DFT results

With PBEsol, we obtain for neutral Zr on the Hf site (Zr_Hf) in Bi4Zr3Hf [Pmmn] (32-atom cell, μ_i = μ_i(pure element)) a formation energy E_f of -0.4 eV.
Calculations on a neutral vacant Ga site (Va_Ga) (site 4 of 4) in Ga9NAs8 [P31m] (36-atom cell, μ_i = μ_i(pure element)) with MS-PBEl (remark: doubtful: it includes the strain energy of another functional's geometry) yield a formation energy E_f of 2.8 eV.
Calculations on the neutral B self-interstitial (B_i) in Al2B4N5As [R3] (48-atom cell, μ_i = μ_i(pure element)) with PBEsol yield a formation energy E_f of 2.2 eV.
Calculations on neutral vanadium on the Mo site (site 2 of 3) in Mo7V [R-3m] (in the vanadium-rich limit, using a cell of 32 atoms) with HSE06 (remark: doubtful: it includes the strain energy of another functional's geometry) yield a formation energy E_f of -0.4 eV.
Calculations on a neutral vacant S site (Va_S) (site 2 of 2) in CrMn2GeS6 [R3] (30-atom cell, μ_i = μ_i(pure element)) with MS-B86bl (remark: doubtful: it includes the strain energy of another functional's geometry) yield a formation energy E_f of 0.6 eV.
With HSE06, we obtain for neutral In on the Cu site (In_Cu) in InCu4Sb [F-43m] (24-atom cell, μ_i = μ_i(pure element)) (remark: doubtful: it includes the strain energy of another functional's geometry) a formation energy E_f of 0.7 eV.
Calculations on a neutral vacant Hf site (Va_Hf) in ZrHfO4 [I4_1md] (24-atom cell, μ_i = μ_i(pure element)) with r2SCAN (remark: doubtful: the cell isn't fully relaxed) yield a formation energy E_f of 17.0 eV.
With PBEsol, we obtain for a neutral N vacancy (site 2 of 6) in In2AlN3 [Cm] (36-atom cell, from the pure elements) a formation energy E_f of 2.8 eV.
Calculations on neutral Te on the Bi site (Te_Bi) in BiPt2Te3 [P-3m1] (36-atom cell, μ_i = μ_i(pure element)) with r2SCAN yield a formation energy E_f of -0.4 eV.
With r2SCAN, we obtain for a neutral W vacancy in NbWS4 [P1] (36-atom cell, from the pure elements) (remark: doubtful: it includes the strain energy of another functional's geometry) a formation energy E_f of 6.1 eV.
With mBEEF, we obtain for the neutral Cu interstitial (Cu_i) in HgAcO6I [P312] (27-atom cell, μ_i = μ_i(pure element)) (remark: doubtful: it includes the strain energy of another functional's geometry) a formation energy E_f of 2.6 eV.
With PBEsol, we obtain for a neutral vacant C site (Va_C) (site 2 of 2) in Ti3Nb2HfC6 [C2/m] (36-atom cell, μ_i = μ_i(pure element)) a formation energy E_f of 0.6 eV.